DFT results

Formula; Space group; System; Functional; Remark; Result
α-Al2O3; R-3c; hydrogen at an interstitial site neighboring an oxygen self-interstitial, charge -1, C1 symmetry, local vibrational mode: the 3rd highest of 5, shared by the defect's O and H; RPBE at r²SCAN's lattice; -; harmonic frequency calculated in the 80-atom host supercell with one k-point 1035 cm-1
ZnO(0001) (wurtzite, hydroxylated, 5.6 bridging OH/nm²); -; "surface Zn atom (bonded to 4 O; 1.2 Å below the adsorbate-free surface's top heavy atom; one of 3 alike) beside the adsorbed product of the step O-H* + GaMe3 → O-GaMe2* + CH4, 0.92 nm⁻² coverage"; r²SCAN+rVV10; "the slab has an unscreened polarization field; the product may have lower forms"; "shortest Zn–O bond 1.96 angstrom; largest bond length d(Zn–O) 2.06 angstrom"
an isolated pair of neutral Mo and Tc atoms; -; lowest electronic state found, relative to the separate atoms; scalar-relativistic MP2; not checked against measurements; "V(r = 1.1 Å) 102.1 eV; V(r = 1.2 Å) 57.65 eV; V(r = 1.3 Å) 30.27 eV"
gas-phase oxidative addition of CH4 to W(CO)5 to form WH(CH3)(CO)5; -; -; r²SCAN-D4//ωB97X-D3(BJ); the same calculation in ωB97M-V missed its lab check on transition metals' reaction enthalpies; enthalpy of reaction at 298 K 60.4 kJ mol⁻¹
one F atom replacing one O atom in amorphous In-Ga-Zn oxide (In:Ga:Zn atomic ratio 3:1:1); -; on a fourfold-coordinated O site with In neighbors at 2.10, 2.18, 2.23 and 2.40 Å in the defect-free host; r²SCAN; "a learned potential made the glass; not checked against measurements; one site in one model; in a larger cell the conduction band may take its electrons"; (1+/1-) charge transition level below the CBM -1.40 eV
N(CH3)2 adlayer on the Si-terminated NbSi2(10-12) surface; -; slab area 1.53 × 10⁻¹⁴ cm² per cell; rev-vdW-DF2; "the surface itself rearranges; a forced packing, past saturation; may be far too high, as forms that rebuild the surface were set aside"; "Φ(θ = 7.8 nm⁻²) 3.27 eV; adsorbate Bader charge, averaged over the adlayer, at 7.8 adsorbates/nm² -0.70 e"
amorphous SiO2 (1.4 free OH per nm²); -; ligand transfer O* + NbCl5 → O-NbCl4* + Cl*, which hands Cl to a top Si atom (originally bonded to 4 O), periodic surface cell, 1.45 nm² in area; HSE06-D3(BJ)//r²SCAN+rVV10; "not checked against measurements; one patch of a glass that a learned potential made; the site is in a strained three-membered ring; the surface is metastable, as it has a lower form"; "initial-state adsorption energy E_ads (negative values indicate binding) -1.04 eV; ΔE_rxn (separated reactants → product) -1.89 eV"
substitutional Al on one Si site 5.1 Å below the Si-terminated PtSi(011) surface; -; unit cell with b < a < c; RPBE on rescaled rev-vdW-DF2 geometries; the same calculation in rev-vdW-DF2 missed its lab check on pure metals; ΔE_sub (Al from Al(s), Si to Si(s)) -0.80 eV